Calculated properties

crystal  system  functional  remark  hafnium-177 hyperfine interaction tensor eigenvalue closest to zero [MHz]  principal component of A(¹⁷⁷Hf) with the second-largest magnitude [MHz]  largest-magnitude principal value of the ¹⁷⁷Hf hyperfine tensor [MHz]
monoclinic hafnium oxide  Ru_{i} defect, charge +2, spin 1, about Ci symmetry, nucleus: Hf with 7 O at 2.05 to 2.24 Å and 1 Ru at 2.56 Å, 2.56 Å from the atom with the most spin, mean of 2 alike  HSE06  hardly checked against measurements for such a metal; the ground state is unsure; the isotropic part lacks core polarization  -2.51  -2.96  -3.39